Computed values

crystal & space group & system & method & remark & result & experimental value \\
\hline
monoclinic Mn₅C₂ & C2/c & treated as non-magnetic & r2SCAN+rVV10 & - & ρ_calc 8.12 g/cc; atomisation energy per atom 4.48 eV/atom; density of states at the Fermi level 0.971 per eV per atom & Mn5C2 (C2/c): density = 7.36 g/cm³ (X-ray) \\
In2Te & P-3m1 & - & HSE06+D3 & - & E_form -0.21 eV/atom & In2Te (phase not stated): formation enthalpy = -19.1 kcal/mol, or -0.276 eV/atom (298 K) \\
Pb3O2Se & Cmcm & (100) surface & r2SCAN+rVV10 & - & surface energy γ 0.29 J m-2 & - \\
(22-3)-oriented monoclinic BeGeAsP surface & Cc & - & r2SCAN meta-GGA & - & surface energy γ 1.06 J m-2 & - \\
monoclinic AgCuHgSiS₄ & Pc & - & HSE06 hybrid DFT & - & theoretical E_g^dir 1.97 eV & - \\
(111)-oriented orthorhombic magnesium metasilicate surface & Pbcn & - & r2SCAN meta-GGA & - & surface energy γ 1.36 J m-2 & - \\
PtAu & P4/mmm & (102) surface & r2SCAN meta-GGA & - & surface energy γ 1.44 J m-2 & - \\
(131)-oriented orthorhombic Hf₂CuGe₄ surface & Cmcm & - & DFT-LDA & - & E_vac − E_F 4.57 eV & - \\
Rb4PbP2Se8 & Ibam & - & r2SCAN+rVV10 & - & cell volume per atom 30.7 Å3/atom & - \\
Pd5InP & P4/mmm & (113) surface & r2SCAN meta-GGA & - & surface energy γ 1.49 J m-2 & - \\
rhombohedral CdGaSbTe & R3m & - & HSE06 hybrid DFT & - & cell volume per atom 31.9 Å3/atom & - \\
tetragonal zirconium germanate & I4₁/a & - & Boltzmann equation in r2SCAN & - & proportion of κ_L due to wave-like phonon tunnelling at 300 K (Boltzmann equation, r2SCAN) 2.93 %; ratio of κ_L in the most conductive direction to that in the least conductive at 300 K (Boltzmann transport, r²SCAN) 1.59; lattice contribution to the thermal conductivity along the least conducting axis at 300 K, calculated by solving the BTE with the r²SCAN functional 9.52 W m⁻¹ K⁻¹; average phonon broadening relative to mode frequency at 300 K from the BTE with the r2SCAN functional 1.10 %; orientation-averaged phonon thermal conductivity at 300 K from r²SCAN Boltzmann transport calculations 13.27 W m⁻¹ K⁻¹ & - \\
Pr2Tb3Ga4 & Pnma & wavelength: 633, thickness: 10 & r2SCAN+rVV10 & - & CIELAB b* 11; CIE 1976 a,b chroma 12; integrated solar absorptance A_sol of an optically flat surface 46 %; daylight transmittance at a film thickness of 10 nm 40 %; width of the energy window where the principal components of Re ε differ in sign 0.00 eV; difference in reflectivity between polarization directions at a wavelength of 633 nm 10 points & - \\
(001)-oriented beta′-molybdic oxide surface & - & - & r2SCAN meta-GGA & may be polar & surface energy γ 1.81 J m-2 & - \\
monoclinic PbTi₂O₆ & C2/m & - & r2SCAN meta-GGA & - & theoretical E_P at the smallest direct gap 0.00 eV & - \\
cubic Mg₇Ga & Fm-3m & - & r2SCAN meta-GGA & - & ρ_calc 2.31 g/cc; energy above the convex hull of competing phases 51 meV per atom; atomisation energy per atom 1.86 eV/atom; density of states at the Fermi level 0.38 per eV per atom & - \\